Relaxed structures from a DFT study of V on Al's site at the threading mixed (a+c) dislocation in AlN (P63mc)

They can include metastable forms and reference structures, such as a clean host or a free molecule. Learned potentials proposed many of the starting structures, and made any amorphous part.

The defect in the dipole's cell (Al335N336V, charge +2), relaxed in r2SCAN:
672
Lattice="18.421 -18.8895 1.8583 18.7425 18.8895 -2.6399 0 0 9.9566" pbc="T T T"
N 22.883 11.659 -1.555
N 16.685 11.761 -1.473
Al 27.476 7.244 -1.416
N 19.818 11.702 -1.432
N 15.274 14.552 -1.38
Al 25.928 9.861 -1.279
N 18.476 14.422 -1.253
N 21.554 14.378 -1.286
Al 13.487 9.919 -1.162
Al 24.427 7.212 -1.087
Al 26.063 4.583 -1.046
Al 15.109 7.194 -1.008
Al 16.647 9.919 -0.95
Al 22.868 9.874 -1.009
Al 24.454 12.524 -1.029
N 20.401 17.101 -0.965
Al 18.257 7.212 -0.893
Al 21.363 7.202 -0.917
Al 19.782 9.894 -0.899
Al 15.117 12.663 -0.943
N 17.326 17.18 -0.926
Al 27.906 2.032 -0.751
Al 16.836 4.51 -0.805
Al 19.958 4.516 -0.775
Al 23.034 4.519 -0.845
Al 18.298 12.598 -0.796
Al 21.402 12.57 -0.829
Al 24.852 1.851 -0.668
Al 34.553 1.058 -0.589
Al 31.402 1.274 -0.617
Al 18.685 1.816 -0.584
Al 21.772 1.818 -0.604
Al 20.091 15.288 -0.571
Al 17.046 15.361 -0.573
Al 23.578 -0.876 -0.382
Al 26.639 -0.795 -0.377
Al 29.567 -0.485 -0.445
N 31.873 4.687 -0.312
Al 18.95 18.03 -0.245
Al 25.393 -3.561 -0.109
Al 9.446 0.448 -0.072
Al 33.414 3.726 -0.07
Al 28.488 -3.436 0.015
N 7.101 4.412 -0.015
Al 6.561 0.778 0.056
Al 3.512 0.872 0.071
Al 13.176 -3.684 0.225
N 28.959 4.673 0.316
N 8.836 7.096 0.296
Al 5.438 3.538 0.391
N 10.402 9.912 0.447
Al 30.288 -6.23 0.504
N 10.376 4.266 0.471
N 27.423 7.263 0.463
N 8.71 -4.666 0.62
Al 8.626 3.426 0.6
N 11.965 7.114 0.644
N 25.885 9.888 0.605
Al 11.76 -6.37 0.698
Al 30.535 3.962 0.713
Al 7.194 6.201 0.698
N 7.162 -7.273 0.78
N 26.047 4.563 0.834
N 24.406 7.214 0.8
N 13.515 9.951 0.753
Al 29.001 6.431 0.878
N 15.124 7.193 0.904
N 22.841 9.892 0.883
N 24.4 12.565 0.858
Al 10.248 -9.015 0.967
Al 10.266 -3.873 0.983
N 13.681 4.407 0.956
N 23.047 4.505 1.048
Al 10.362 6.113 1.035
N 18.266 7.209 1.011
N 21.361 7.201 0.978
Al 27.46 9.02 1.032
N 16.657 9.926 0.956
N 19.771 9.908 1
N 15.154 12.686 0.964
N 32.734 -1.444 1.088
N 27.974 1.968 1.133
N 16.858 4.493 1.103
N 19.977 4.503 1.126
N 18.278 12.628 1.106
N 21.362 12.601 1.068
Al 8.736 -6.413 1.191
N 5.814 -4.574 1.158
N 24.896 1.819 1.232
Al 11.933 8.958 1.185
N 34.55 1.087 1.314
N 31.474 1.378 1.279
N 12.507 1.606 1.323
N 15.613 1.759 1.308
N 18.711 1.797 1.319
N 21.804 1.798 1.297
Al 25.971 6.353 1.304
Al 13.524 11.774 1.339
N 20.015 15.325 1.329
N 16.922 15.37 1.319
Al 32.641 -3.208 1.411
N 29.58 -0.513 1.41
Al 27.608 3.756 1.389
Al 13.557 6.248 1.41
Al 24.4 8.989 1.363
N 7.795 -1.97 1.494
N 20.532 -0.911 1.529
N 23.618 -0.903 1.517
N 26.689 -0.842 1.514
Al 12.167 3.43 1.535
Al 22.923 6.305 1.539
Al 15.076 9.012 1.452
Al 21.327 8.988 1.547
Al 22.904 11.654 1.533
N 4.73 -1.835 1.604
N 11.324 -1.335 1.627
N 14.357 -0.999 1.628
N 17.445 -0.922 1.563
Al 24.613 3.631 1.643
Al 16.715 6.308 1.59
Al 19.838 6.308 1.629
Al 18.221 9.007 1.576
Al 16.697 11.712 1.589
Al 19.827 11.684 1.647
N 18.873 18.061 1.649
N 22.33 -14.385 1.716
N 19.217 -14.329 1.737
Al 7.379 -3.75 1.719
N 19.244 -3.616 1.749
N 22.347 -3.618 1.73
Al 34.384 -0.7 1.732
Al 15.326 3.576 1.711
Al 21.551 3.608 1.75
N 25.484 -3.589 1.799
N 9.418 0.481 1.789
Al 18.454 3.609 1.77
N 33.385 3.8 1.799
Al 15.338 14.414 1.77
Al 18.463 14.386 1.841
Al 21.545 14.355 1.802
N 16.153 -14.267 1.9
N 20.935 -11.682 1.874
N 24.082 -11.736 1.929
N 22.548 -9.018 1.93
N 20.937 -6.316 1.87
N 24.063 -6.319 1.907
N 16.173 -3.637 1.857
N 28.716 -3.482 1.93
Al 31.31 -0.432 1.872
N 6.568 0.818 1.945
Al 23.386 0.918 1.939
Al 26.507 1.003 1.888
Al 18.87 -17.964 1.97
N 17.834 -11.642 1.975
N 19.428 -8.99 1.956
N 25.693 -9.028 2.048
N 17.839 -6.309 1.955
Al 4.396 -3.644 1.977
Al 14.134 0.829 2.004
N 3.525 0.899 1.969
Al 17.204 0.894 1.985
Al 20.29 0.904 1.971
Al 29.649 1.556 1.991
N 16.338 -8.979 2.126
N 27.212 -6.259 2.076
N 13.15 -3.762 2.092
Al 33.067 2.027 2.079
Al 20.385 17.075 2.116
Al 20.743 -15.287 2.224
N 14.765 -11.605 2.243
N 14.774 -6.342 2.177
Al 19.02 -1.804 2.204
Al 22.105 -1.799 2.181
Al 25.2 -1.756 2.197
Al 28.32 -1.62 2.196
Al 11.178 0.516 2.173
Al 17.331 17.13 2.169
Al 17.68 -15.23 2.315
Al 15.951 -1.827 2.276
Al 9.494 -1.499 2.332
Al 6.353 -1.018 2.278
Al 3.262 -0.92 2.343
N 5.459 3.574 2.298
Al 22.475 -12.614 2.426
N 13.261 -8.971 2.44
N 30.399 -6.112 2.424
Al 17.738 -4.506 2.447
Al 20.81 -4.506 2.372
Al 23.928 -4.498 2.395
Al 12.904 -1.971 2.388
Al 19.377 -12.569 2.456
Al 20.98 -9.899 2.51
Al 19.4 -7.197 2.52
Al 22.498 -7.211 2.488
Al 27.117 -4.415 2.519
N 8.645 3.437 2.493
N 30.392 3.672 2.472
Al 16.318 -12.523 2.646
Al 17.897 -9.872 2.617
Al 24.098 -9.933 2.551
Al 25.632 -7.201 2.588
N 11.708 -6.341 2.576
Al 14.716 -4.552 2.645
N 7.222 6.222 2.607
N 11.72 -11.592 2.66
Al 27.234 -9.96 2.742
Al 16.34 -7.2 2.686
Al 8.203 1.59 2.65
Al 5.126 1.745 2.661
Al 2.056 1.813 2.676
N 10.197 -8.993 2.848
Al 28.774 -7.135 2.835
N 10.137 -3.657 2.755
Al 31.947 4.6 2.81
N 28.952 6.362 2.759
Al 14.835 -9.846 2.874
N 27.416 8.985 2.915
Al 13.294 -12.462 3.032
Al 13.29 -7.203 3.001
Al 30.419 -4.295 3.037
Al 7.105 4.37 3.048
N 10.417 6.12 2.956
N 8.68 -6.36 3.07
Al 11.698 -4.55 3.09
N 32.235 -3.407 3.141
N 11.968 8.954 3.1
N 25.924 6.31 3.191
Al 11.782 -9.843 3.257
N 27.521 3.661 3.259
N 13.584 6.239 3.32
N 24.363 8.969 3.252
N 13.534 11.788 3.262
Al 10.256 -7.243 3.439
N 12.143 3.446 3.426
Al 29.07 4.628 3.439
N 22.885 6.279 3.434
Al 8.803 7.073 3.355
N 15.089 9.017 3.362
N 21.306 8.984 3.443
N 22.883 11.66 3.423
N 24.554 3.586 3.534
N 16.71 6.299 3.495
N 19.814 6.293 3.529
N 18.215 9.01 3.479
Al 10.365 9.88 3.5
N 16.699 11.735 3.499
N 19.82 11.702 3.546
N 7.274 -3.663 3.585
N 34.274 -0.732 3.596
N 15.303 3.558 3.617
N 21.506 3.576 3.648
Al 10.415 4.282 3.553
Al 27.475 7.244 3.563
N 15.307 14.47 3.642
Al 8.83 -4.623 3.739
N 31.325 -0.527 3.723
N 18.421 3.585 3.674
Al 11.944 7.107 3.703
Al 25.928 9.861 3.699
N 18.451 14.424 3.742
N 21.545 14.38 3.696
N 23.342 0.876 3.84
N 26.458 0.945 3.793
Al 13.49 9.919 3.813
N 18.876 -17.935 3.871
Al 7.211 -7.252 3.878
N 4.317 -3.596 3.869
N 14.106 0.795 3.899
N 17.169 0.861 3.884
N 20.25 0.87 3.872
N 29.583 1.353 3.875
Al 26.062 4.581 3.935
Al 24.427 7.212 3.892
Al 24.453 12.524 3.949
N 11.157 0.548 4.048
N 33.043 2.056 3.962
Al 13.657 4.443 4.017
Al 15.11 7.192 3.969
Al 16.653 9.907 4.03
Al 22.868 9.875 3.97
N 20.392 17.1 4.016
N 20.754 -15.261 4.126
N 18.983 -1.838 4.102
N 22.073 -1.833 4.081
N 25.175 -1.8 4.098
N 28.282 -1.699 4.099
Al 32.693 -1.596 4.096
Al 23.035 4.519 4.133
Al 18.259 7.208 4.086
Al 21.363 7.201 4.061
Al 19.782 9.893 4.079
Al 15.14 12.624 4.053
N 17.315 17.148 4.061
N 17.677 -15.202 4.209
N 15.911 -1.866 4.172
N 9.433 -1.388 4.234
N 6.287 -0.962 4.181
N 3.193 -0.874 4.242
Al 27.904 2.033 4.239
Al 16.837 4.509 4.173
Al 19.959 4.515 4.204
Al 18.295 12.595 4.182
Al 21.4 12.571 4.151
N 22.486 -12.591 4.328
Al 5.83 -4.596 4.257
N 17.697 -4.536 4.34
N 20.785 -4.529 4.271
N 23.918 -4.52 4.3
N 12.884 -2.026 4.266
Al 24.857 1.849 4.307
N 19.372 -12.551 4.352
N 20.975 -9.891 4.409
N 19.377 -7.207 4.415
N 22.495 -7.218 4.392
N 27.12 -4.443 4.442
Al 34.53 1.023 4.398
Al 31.444 1.24 4.412
Al 12.508 1.668 4.394
Al 15.595 1.786 4.382
Al 18.686 1.815 4.394
Al 21.774 1.817 4.373
Al 16.943 15.331 4.4
Al 20.067 15.288 4.408
N 16.296 -12.503 4.532
N 17.874 -9.867 4.509
N 24.112 -9.925 4.457
N 25.651 -7.208 4.5
N 14.655 -4.589 4.529
Al 29.586 -0.48 4.505
N 8.148 1.656 4.54
Al 17.42 -16.998 4.614
N 16.296 -7.216 4.575
Al 7.744 -2.045 4.594
Al 17.426 -0.898 4.64
Al 20.506 -0.891 4.605
Al 23.588 -0.878 4.596
Al 26.663 -0.805 4.592
N 5.078 1.791 4.559
N 1.999 1.851 4.573
N 27.265 -9.963 4.656
N 28.816 -7.151 4.749
Al 4.704 -1.867 4.684
Al 11.296 -1.216 4.724
Al 14.343 -0.958 4.704
N 31.861 4.677 4.671
Al 18.925 18.018 4.731
Al 19.259 -14.354 4.823
Al 22.354 -14.412 4.791
N 14.791 -9.862 4.76
Al 19.227 -3.598 4.827
Al 22.317 -3.599 4.802
N 13.235 -12.512 4.912
N 13.232 -7.234 4.885
Al 20.925 -6.304 4.948
N 30.362 -4.302 4.946
Al 16.171 -3.61 4.942
Al 25.44 -3.563 4.852
Al 9.447 0.447 4.906
Al 33.414 3.724 4.908
Al 16.217 -14.291 4.995
Al 24.074 -11.751 4.997
Al 20.949 -11.692 4.953
Al 19.437 -8.985 5.037
Al 22.538 -9.016 5.005
Al 17.843 -6.295 5.039
Al 24.036 -6.307 4.98
N 11.613 -4.631 4.959
Al 6.561 0.777 5.035
N 7.099 4.409 4.962
Al 17.869 -11.649 5.062
N 11.733 -9.876 5.138
Al 25.665 -9.035 5.114
Al 27.171 -6.256 5.141
Al 28.615 -3.442 5.056
Al 3.511 0.872 5.051
Al 16.363 -8.975 5.215
Al 13.176 -3.685 5.203
Al 14.814 -11.627 5.338
N 10.196 -7.277 5.319
Al 14.794 -6.32 5.271
N 28.951 4.666 5.301
N 8.831 7.087 5.272
Al 30.327 -6.184 5.447
Al 5.436 3.536 5.37
N 10.375 4.263 5.449
N 27.422 7.261 5.442
N 10.388 9.885 5.414
Al 13.303 -8.979 5.536
N 8.709 -4.665 5.599
Al 8.625 3.424 5.577
N 11.963 7.107 5.621
N 25.885 9.887 5.583
Al 11.76 -6.369 5.676
Al 30.522 3.947 5.703
Al 7.191 6.196 5.676
N 13.51 9.934 5.731
Al 11.777 -11.616 5.76
N 7.162 -7.273 5.759
N 26.049 4.557 5.816
N 24.406 7.212 5.778
N 24.399 12.564 5.837
Al 10.247 -9.014 5.945
Al 32.117 -3.525 5.925
N 13.681 4.406 5.934
Al 28.998 6.427 5.859
N 15.124 7.189 5.882
N 16.656 9.924 5.938
N 22.84 9.892 5.861
Al 10.265 -3.873 5.962
N 32.645 -1.68 5.99
N 23.046 4.505 6.026
Al 10.359 6.107 6.012
N 18.266 7.208 5.99
N 21.361 7.202 5.957
Al 27.459 9.019 6.01
N 19.77 9.909 5.979
N 21.359 12.601 6.047
N 15.141 12.651 5.961
N 5.811 -4.574 6.137
N 27.963 1.947 6.12
N 16.858 4.492 6.081
N 19.977 4.504 6.104
N 18.27 12.625 6.085
Al 8.736 -6.412 6.17
N 24.888 1.818 6.208
Al 11.927 8.947 6.163
N 34.525 1.023 6.29
N 31.486 1.289 6.3
N 12.507 1.605 6.302
N 15.613 1.758 6.286
N 18.71 1.797 6.297
N 21.802 1.798 6.275
Al 25.972 6.35 6.282
Al 24.4 8.988 6.341
Al 13.525 11.74 6.332
N 19.995 15.324 6.308
N 16.856 15.367 6.303
N 29.572 -0.56 6.376
Al 27.608 3.742 6.376
Al 13.556 6.245 6.388
Al 15.076 9.006 6.43
N 17.354 -16.978 6.506
N 7.793 -1.97 6.472
N 17.444 -0.922 6.541
N 20.529 -0.91 6.506
N 23.611 -0.903 6.495
N 26.674 -0.845 6.489
Al 12.166 3.429 6.514
Al 22.923 6.305 6.518
Al 21.326 8.989 6.525
Al 22.902 11.654 6.512
N 4.726 -1.835 6.583
N 11.323 -1.335 6.606
N 14.357 -1 6.606
Al 34.276 -0.81 6.626
Al 24.611 3.631 6.62
Al 16.716 6.306 6.569
Al 19.838 6.308 6.607
Al 18.22 9.007 6.555
Al 16.692 11.714 6.575
Al 19.823 11.686 6.625
Al 15.204 14.446 6.639
N 18.871 18.06 6.628
N 22.329 -14.386 6.694
N 19.214 -14.33 6.717
Al 7.377 -3.749 6.698
N 19.242 -3.616 6.726
N 22.339 -3.618 6.705
Al 15.326 3.575 6.689
Al 18.454 3.609 6.748
Al 21.55 3.608 6.728
N 20.934 -6.317 6.849
N 16.172 -3.637 6.835
N 25.463 -3.595 6.761
Al 31.327 -0.576 6.81
N 9.418 0.48 6.767
N 33.389 3.775 6.775
Al 18.426 14.39 6.798
Al 21.534 14.356 6.777
N 16.152 -14.264 6.88
N 20.933 -11.683 6.852
N 24.079 -11.739 6.906
N 19.426 -8.991 6.934
N 22.545 -9.02 6.908
N 17.838 -6.31 6.933
N 24.055 -6.322 6.885
N 6.566 0.818 6.923
N 3.522 0.898 6.947
Al 20.288 0.904 6.949
Al 23.38 0.918 6.917
Al 26.487 0.999 6.868
Al 29.627 1.414 6.925
Al 18.867 -17.965 6.953
N 17.833 -11.642 6.953
N 25.686 -9.036 7.025
Al 4.389 -3.643 6.956
N 28.63 -3.499 6.982
Al 14.133 0.828 6.982
Al 17.203 0.893 6.963
N 16.337 -8.98 7.104
N 27.194 -6.277 7.054
N 13.149 -3.762 7.07
Al 33.067 1.991 7.051
Al 17.324 17.131 7.12
Al 20.381 17.075 7.09
Al 20.741 -15.288 7.203
N 14.761 -11.607 7.222
N 14.773 -6.343 7.155
Al 19.018 -1.804 7.181
Al 22.099 -1.8 7.158
Al 25.185 -1.762 7.17
Al 28.277 -1.606 7.189
Al 11.178 0.516 7.151
Al 17.675 -15.236 7.294
Al 20.805 -4.507 7.35
Al 15.95 -1.827 7.254
Al 9.493 -1.498 7.31
Al 6.35 -1.018 7.257
Al 3.254 -0.921 7.321
N 5.457 3.573 7.276
Al 19.375 -12.571 7.435
Al 22.473 -12.617 7.404
N 13.26 -8.972 7.419
N 30.342 -6.218 7.392
Al 17.736 -4.507 7.425
Al 23.908 -4.5 7.369
Al 12.904 -1.972 7.366
Al 20.977 -9.9 7.488
Al 24.093 -9.939 7.529
Al 19.398 -7.198 7.498
Al 22.492 -7.214 7.467
Al 27.028 -4.445 7.513
N 8.643 3.436 7.47
N 30.412 3.681 7.462
Al 16.317 -12.524 7.625
N 11.717 -11.595 7.639
Al 17.896 -9.873 7.595
Al 25.613 -7.215 7.566
N 11.707 -6.341 7.555
Al 14.715 -4.552 7.624
Al 8.202 1.589 7.628
Al 5.123 1.744 7.639
N 7.22 6.219 7.585
Al 27.224 -9.977 7.717
Al 16.339 -7.201 7.664
N 10.136 -3.658 7.734
Al 2.049 1.809 7.652
N 28.954 6.364 7.737
N 10.196 -8.994 7.826
Al 28.717 -7.195 7.827
N 31.921 -3.788 7.777
Al 31.961 4.602 7.781
Al 14.833 -9.848 7.852
V 30.235 -4.399 7.871
N 10.416 6.117 7.935
N 27.416 8.985 7.893
Al 13.29 -12.467 8.01
Al 13.289 -7.204 7.979
N 8.679 -6.36 8.048
Al 7.104 4.368 8.026
Al 11.698 -4.551 8.069
N 11.964 8.951 8.08
Al 11.781 -9.845 8.235
N 27.525 3.663 8.241
N 25.925 6.311 8.169
N 24.363 8.969 8.23
N 13.515 11.794 8.238
N 13.584 6.239 8.298
Al 8.8 7.068 8.336
N 15.086 9.022 8.34
Al 10.255 -7.243 8.418
N 12.143 3.445 8.404
Al 29.078 4.627 8.411
N 22.885 6.28 8.412
N 21.305 8.984 8.422
N 34.295 -0.701 8.533
N 24.554 3.587 8.512
Al 10.415 4.282 8.533
N 16.709 6.3 8.474
N 19.812 6.295 8.507
N 18.21 9.018 8.458
Al 10.354 9.864 8.49
N 7.272 -3.663 8.564
N 15.303 3.558 8.595
N 21.505 3.577 8.627
Al 8.828 -4.623 8.717
N 31.296 -0.575 8.693
N 18.42 3.586 8.652
Al 11.944 7.105 8.683
N 4.311 -3.596 8.848
N 23.338 0.878 8.819
N 26.448 0.948 8.772
N 29.561 1.314 8.814
N 18.87 -17.945 8.85
Al 7.21 -7.253 8.857
N 14.106 0.795 8.877
N 17.169 0.861 8.862
N 20.248 0.871 8.85
N 33.042 2.045 8.937
N 11.157 0.549 9.026
Al 13.657 4.443 8.995
N 20.752 -15.265 9.104
N 18.98 -1.837 9.08
N 22.066 -1.833 9.059
N 25.16 -1.801 9.073
N 28.251 -1.685 9.082
N 17.672 -15.219 9.186
Al 5.826 -4.596 9.235
N 20.776 -4.53 9.249
N 12.883 -2.026 9.244
N 15.909 -1.866 9.15
N 9.432 -1.387 9.212
Al 32.768 -1.33 9.229
N 6.286 -0.962 9.159
N 3.191 -0.875 9.22
N 19.37 -12.556 9.33
N 22.484 -12.594 9.306
N 17.694 -4.536 9.319
N 23.89 -4.522 9.276
N 20.972 -9.894 9.388
N 24.107 -9.93 9.436
N 19.374 -7.208 9.394
N 22.488 -7.222 9.37
N 27.012 -4.458 9.416
Al 12.508 1.668 9.373
Al 15.595 1.787 9.36
N 16.296 -12.511 9.511
N 17.873 -9.87 9.487
N 25.636 -7.22 9.478
N 14.654 -4.589 9.507
N 8.149 1.656 9.519
N 5.079 1.792 9.537
Al 17.399 -17.026 9.576
N 27.257 -9.975 9.634
N 16.296 -7.217 9.553
N 30.02 -4.518 9.571
Al 7.743 -2.044 9.572
Al 17.424 -0.898 9.619
Al 20.502 -0.891 9.584
N 2.002 1.851 9.55
N 14.793 -9.862 9.738
N 28.78 -7.193 9.736
Al 4.702 -1.867 9.661
Al 11.296 -1.215 9.702
Al 14.343 -0.957 9.683
Al 19.254 -14.362 9.799
Al 22.352 -14.414 9.769
Al 19.222 -3.597 9.806
Al 22.303 -3.599 9.783
N 13.243 -12.509 9.888
Al 20.947 -11.695 9.931
N 13.232 -7.235 9.863
Al 20.921 -6.305 9.927
N 11.614 -4.632 9.937
Al 16.17 -3.61 9.921
Al 16.216 -14.302 9.969
Al 24.072 -11.753 9.976
Al 17.869 -11.653 10.04
Al 19.435 -8.987 10.016
Al 22.536 -9.019 9.983
Al 17.842 -6.295 10.018
Al 24.027 -6.31 9.958
N 11.734 -9.876 10.116
Al 25.66 -9.041 10.094
Al 27.146 -6.261 10.125
Al 16.364 -8.975 10.193
Al 14.794 -6.32 10.249
Al 14.818 -11.626 10.315
N 10.197 -7.277 10.297
Al 13.305 -8.98 10.513
Al 11.78 -11.618 10.737
N 17.366 -16.969 11.473
